Computed values

[LDA + Landauer transport] fcc Cu Σ5 (210)[001] symmetric tilt grain boundary with Mo segregant, taking the place of copper atoms, 1.17 solute atoms per square nanometre (remark: the same calculation in r2SCAN missed its lab check on pure metals' clean boundaries; what a magnetic solute adds depends strongly on the functional; the functionals differ on the solute's moment; may not be converged; its magnetic state is unsure): excess specific resistance relative to the clean boundary = 0.334 fΩ m², area-normalized resistance = 0.470 fΩ m², electron reflection coefficient R (mean) = 35.3 %, ballistic Landauer conductance per unit area = 0.7509 ×10¹⁵ S/m²
[LAK + Landauer transport] Al at the Σ3 (111)[1-10] symmetric tilt grain boundary in bcc W, substituting for W, 1.44 solute atoms per nm² (remark: the same calculation in r2SCAN missed its lab check on pure metals' clean boundaries; the functionals differ widely on the added resistance; may not be converged): excess specific resistance relative to the clean boundary = 0.28 fΩ m², area-normalized resistance = 1.95 fΩ m², electron reflection coefficient R (mean) = 59.0 %, ballistic Landauer conductance per unit area = 0.3022 ×10¹⁵ S/m²